Computed values

ZrNb3 [P4/nmm] by DFT-r2SCAN -> crystallographic density D$_{x}$ 7.96 g/cm3, E$_{hull}$ (compound itself excluded from the hull) 44 meV/atom, cohesive energy per atom 6.20 eV per atom, density of states at the Fermi energy 1.49 per eV per atom
Hf5Zr4C [P-3m1], no spin by DFT-r2SCAN -> crystallographic density D$_{x}$ 10.00 g/cm3, cohesive energy per atom 6.39 eV per atom, density of states at the Fermi energy 1.14 per eV per atom
Na2B2S5 [C2/c] by DFT-PBE -> crystallographic density D$_{x}$ 1.60 g/cm3, E$_{hull}$ (compound itself excluded from the hull) -21 meV/atom, cohesive energy per atom 4.04 eV per atom
orthorhombic GdLiSiTe$_{4}$ [Pnma] by DFT-r2SCAN -> crystallographic density D$_{x}$ 5.06 g/cm3, E$_{hull}$ (compound itself excluded from the hull) 64 meV/atom, cohesive energy per atom 3.61 eV per atom
monoclinic Ba$_{2}$BrP$_{7}$ [P2$_{1}$/m] by DFT-r2SCAN -> crystallographic density D$_{x}$ 3.61 g/cm3, E$_{hull}$ (compound itself excluded from the hull) -23 meV/atom, cohesive energy per atom 3.85 eV per atom
B1 rubidium fluoride by r2SCAN+U -> crystallographic density D$_{x}$ 3.88 g/cm3 [experimental value: density 3.74 g/cm³ (rock-salt)]
rhombohedral ClFK$_{2}$ [R$\bar{3}$m] by r2SCAN+rVV10 -> crystallographic density D$_{x}$ 2.32 g/cm3, E$_{hull}$ (compound itself excluded from the hull) 41 meV/atom, cohesive energy per atom 3.60 eV per atom
RbCuFeF6 [P1] by DFT-r2SCAN -> crystallographic density D$_{x}$ 3.82 g/cm3, E$_{hull}$ (compound itself excluded from the hull) 8 meV/atom, cohesive energy per atom 4.11 eV per atom
Ca2PoBr2 [R-3m] by rev-vdW-DF2 -> crystallographic density D$_{x}$ 4.48 g/cm3
triclinic Ga$_{4}$Mn$_{3}$N$_{10}$Si$_{3}$ [P1] by DFT-r2SCAN -> crystallographic density D$_{x}$ 5.04 g/cm3, E$_{hull}$ (compound itself excluded from the hull) 35 meV/atom, cohesive energy per atom 5.00 eV per atom
hexagonal AsBaNa [P$\bar{6}$2m] by r2SCAN+rVV10 -> crystallographic density D$_{x}$ 4.37 g/cm3, E$_{hull}$ (compound itself excluded from the hull) -77 meV/atom, cohesive energy per atom 3.22 eV per atom
Fe3Be2Ge [P6/mmm] by DFT-r2SCAN -> crystallographic density D$_{x}$ 5.62 g/cm3, cohesive energy per atom 4.02 eV per atom, density of states at the Fermi energy 0.407 per eV per atom
monoclinic molybdic anhydride [Pm] by r2SCAN+U+rVV10 -> crystallographic density D$_{x}$ 4.48 g/cm3, E$_{hull}$ (compound itself excluded from the hull) 49 meV/atom, density of states at the Fermi energy 0.03 per eV per atom [experimental value: MoO3 (molybdite, Pnma): density 4.71 g/cm³ (299 K, X-ray density)]
CsNa2BO3 [Pmmn] by DFT-r2SCAN -> crystallographic density D$_{x}$ 3.93 g/cm3, E$_{hull}$ (compound itself excluded from the hull) -18 meV/atom, cohesive energy per atom 4.63 eV per atom
orthorhombic cesium tetrabromopalladate [Cmce], no spin by r2SCAN+rVV10 -> crystallographic density D$_{x}$ 4.59 g/cm3, cohesive energy per atom 3.09 eV per atom
TlTiF5 [I212121] by r2SCAN+U -> crystallographic density D$_{x}$ 5.06 g/cm3
Ba3MgNb2O9 [P-3m1] by DFT-PBE -> crystallographic density D$_{x}$ 6.06 g/cm3, E$_{hull}$ (compound itself excluded from the hull) -36 meV/atom, cohesive energy per atom 6.21 eV per atom [experimental value: density 6.211 g/cm³ (perovskite, theoretical density from lattice constants)]
orthorhombic C$_{2}$HgN$_{2}$Pt [Fddd] by r2SCAN+rVV10 -> crystallographic density D$_{x}$ 7.43 g/cm3, E$_{hull}$ (compound itself excluded from the hull) 604 meV/atom, cohesive energy per atom 4.75 eV per atom
hexagonal BBa$_{3}$O$_{3}$P [P6$_{3}$/mmc] by r2SCAN+rVV10 -> crystallographic density D$_{x}$ 4.73 g/cm3, E$_{hull}$ (compound itself excluded from the hull) -35 meV/atom, cohesive energy per atom 5.68 eV per atom
Li2OsNbO6 [R3] by DFT-r2SCAN -> crystallographic density D$_{x}$ 6.37 g/cm3, cohesive energy per atom 5.60 eV per atom
monoclinic As$_{4}$Cs$_{2}$O$_{7}$ [C2] by DFT-r2SCAN -> crystallographic density D$_{x}$ 3.94 g/cm3, cohesive energy per atom 3.97 eV per atom
CsSc(SH)4 [C2/m] by r2SCAN+rVV10 -> crystallographic density D$_{x}$ 2.65 g/cm3, E$_{hull}$ (compound itself excluded from the hull) 51 meV/atom, cohesive energy per atom 3.54 eV per atom
KLaS2 [R-3m] by DFT-r2SCAN -> crystallographic density D$_{x}$ 3.45 g/cm3, E$_{hull}$ (compound itself excluded from the hull) -127 meV/atom, cohesive energy per atom 4.87 eV per atom
rhombohedral FeGd$_{2}$I$_{2}$ [R$\bar{3}$m] by r2SCAN+rVV10 -> crystallographic density D$_{x}$ 6.64 g/cm3, E$_{hull}$ (compound itself excluded from the hull) 197 meV/atom, cohesive energy per atom 4.00 eV per atom, density of states at the Fermi energy 0.16 per eV per atom
LiCaNi4 [R-3m], no spin by DFT-r2SCAN -> crystallographic density D$_{x}$ 5.78 g/cm3, cohesive energy per atom 3.76 eV per atom, density of states at the Fermi energy 0.644 per eV per atom
spinel LiO$_{4}$Ti$_{2}$ by DFT-r2SCAN -> crystallographic density D$_{x}$ 3.75 g/cm3, E$_{hull}$ (compound itself excluded from the hull) -17 meV/atom, cohesive energy per atom 6.29 eV per atom, density of states at the Fermi energy 0.28 per eV per atom
orthorhombic AsFeSb [Pmn2$_{1}$] by DFT-r2SCAN -> crystallographic density D$_{x}$ 7.57 g/cm3, cohesive energy per atom 3.37 eV per atom, density of states at the Fermi energy 0.247 per eV per atom
Ba2Cr5O10 [C2/m] by DFT-r2SCAN -> crystallographic density D$_{x}$ 4.99 g/cm3, cohesive energy per atom 5.51 eV per atom, density of states at the Fermi energy 0.21 per eV per atom
orthorhombic HfLu$_{2}$O$_{5}$ [Cmcm] by DFT-r2SCAN -> crystallographic density D$_{x}$ 8.52 g/cm3, E$_{hull}$ (compound itself excluded from the hull) 33 meV/atom, cohesive energy per atom 7.47 eV per atom
tetragonal strontium sulphate [I4$_{1}$/a] by DFT-r2SCAN -> crystallographic density D$_{x}$ 3.98 g/cm3, E$_{hull}$ (compound itself excluded from the hull) 36 meV/atom, cohesive energy per atom 5.07 eV per atom [experimental value: SrSO4 (α, rhombic, Pnma): density 3.96 g/cm³ (293 K)]
triclinic Ba$_{2}$Cl$_{3}$Te [P$\bar{1}$] by r2SCAN+rVV10 -> crystallographic density D$_{x}$ 4.19 g/cm3, cohesive energy per atom 4.38 eV per atom
monoclinic magnesium metavanadate [C2/c] by DFT-r2SCAN -> crystallographic density D$_{x}$ 3.04 g/cm3, E$_{hull}$ (compound itself excluded from the hull) -17 meV/atom, cohesive energy per atom 5.80 eV per atom